First-principles data

According to PBEsol on HSE06 geometries, La on Hf's site next to Y on Hf's site in HfO2 [Pca21] (charge -1, spin 1/2, about C1 symmetry, nucleus: Hf with 7 O at 2.04 to 2.25 Å, 4.07 Å from the atom with the most spin) (remark: this charge is never the stable one; the electron may be partly the host's own; the isotropic part lacks core polarization) has a ¹⁷⁷Hf Fermi contact hyperfine interaction of 8.96 MHz and a dipolar ¹⁷⁷Hf hyperfine coupling constant T (A∥ = a_iso + 2T) of 4.90 MHz.
According to PBEsol on HSE06 geometries, the fluorine-vacancy pair (F_O–V_Hf) in HfSiO₄ [I4₁/amd, tetragonal] (charge 0, spin 1/2, about C1 symmetry, nucleus: Hf with 8 O at 2.11 to 2.27 Å, 4.59 Å from the atom with the most spin) (remark: this charge is never the stable one; the isotropic part lacks core polarization) has a ¹⁷⁷Hf Fermi contact hyperfine interaction of -1.74 MHz and a dipolar ¹⁷⁷Hf hyperfine coupling constant T (A∥ = a_iso + 2T) of -0.08 MHz.
At the PBEsol on HSE06 geometries level, the carbon-vacancy pair (C_O–V_O) in ordered Hf₀.₅Zr₀.₅O₂ [Pc, monoclinic] (polar orthorhombic phase, Hf and Zr in alternate (001) planes, charge -1, spin 1/2, on the O site with 1 Hf and 2 Zr at a mean 2.11 Å and the O site with 2 Hf and 2 Zr at a mean 2.19 Å, about C1 symmetry, nucleus: Hf with 6 O at 2.09 to 2.29 Å and 1 C at 2.15 Å, 6.35 Å from the atom with the most spin) (remark: this charge is never the stable one; the isotropic part lacks core polarization) shows a ¹⁷⁷Hf Fermi contact hyperfine interaction of 40.1 MHz and a dipolar ¹⁷⁷Hf hyperfine coupling constant T (A∥ = a_iso + 2T) of 1.45 MHz.